Computed values

Calculations on monoclinic AgCu2Sn(010) surface in P21/m, #11 (4.3 Å thick) with r²SCAN yield a DOS within ~0.2 eV of EF of 0.501 states/eV per atom.

With GGA-PBEsol, we obtain for the (010) surface of IrCuGe2 in Pnnm (6.6 Å film) a DOS within ~0.2 eV of EF of 0.576 states/eV per atom.

Calculations on MoSi2-type Hf2Cu(110) surface (11.0 Å thick) with GGA-PBEsol yield a DOS within ~0.2 eV of EF of 0.910 states/eV per atom.

With GGA-PBE, we obtain for the (100) surface of monoclinic CoGe in C2/m (5.8 Å film) a DOS within ~0.2 eV of EF of 0.882 states/eV per atom.

With GGA-PBEsol, we obtain for orthorhombic Ir2Co(100) surface in Immm, #71 (5.3 Å thick) a DOS within ~0.2 eV of EF of 1.481 states/eV per atom, a spin polarization near EF of -14.87 % and a largest local spin magnetic moment μ_spin of 1.691 μB.

With r2SCAN+rVV10, we obtain for a (100) film of AlSb (about 14 Å thick, with P for the outermost Sb) (remark: doubtful) a DOS within ~0.2 eV of EF of 0.524 states/eV per atom.

With GGA-PBEsol, we obtain for orthorhombic Hf2Zr3C2N3(010) surface in Immm, #71 (4.6 Å thick) a DOS within ~0.2 eV of EF of 0.334 states/eV per atom.

Calculations on L12 AuCu3 in Pm-3m, #221 with GGA-PBEsol yield a DOS within ~0.2 eV of EF of 0.282 states/eV per atom.